Pt4InSb in C2/m, (010) surface plane, 4.0 Å film by PBE → workfunction 4.80 eV
Bi2Sb2Se3Te3, neutral Sb vacancy (next to 1 Se and 5 Te) in a sheet, 20-atom cell by LDA (remark: doubtful) → workfunction 5.93 eV
ordered Hf0.5Zr0.5Si in Pmc2_1, (010) surface plane, 5.3 Å film by PBE → workfunction 3.97 eV
RuNi3 in Pmmn, (100) surface plane, 4.1 Å film by PBE → workfunction 4.84 eV
In2Ga2Se3Te, As substituting for Se (site 3 of 3) in a sheet, 16.7% As by PBEsol (remark: doubtful) → workfunction 5.31 eV
Sn2Ge2H, 2D sheet, with F for the outermost H by LDA → workfunction 7.34 eV
Co2Al3 in C2/m, (100) surface plane, 11.1 Å film by PBE → workfunction 4.06 eV
VNiSi in F-43m, (110) surface plane, 3.9 Å film by PBE → workfunction 4.40 eV
Ru2PtNi in Pmmm, (110) surface plane, 8.7 Å film by optB86b-vdW → workfunction 5.48 eV
ε-FeSi-type NiSi, (001) surface plane, 11.2 Å film by r²SCAN → workfunction 4.78 eV [measured: NiSi (Pnma): work function 4.7 eV]
AuAg, film, in (11-20) orientation,, about 7 Å thick, with Zn for the outermost Ag by PBE → workfunction 4.39 eV
Mn3Ga in P6_3/mmc, (0001) surface plane, 6.1 Å film by LDA → workfunction 5.11 eV
L10 FePt in P4/mmm, (101) surface, 8.7 Å film by PBEsol → workfunction 5.14 eV
AgCd in Pm-3m, (110) surface plane, 4.7 Å film by r²SCAN → workfunction 4.09 eV
TaS2, substitutional P impurity at the S site in a sheet, 1 in 24 by r²SCAN → workfunction 5.20 eV
Ta5VC6 in C2/m, (100) surface plane, 19.8 Å film by r²SCAN → workfunction 3.52 eV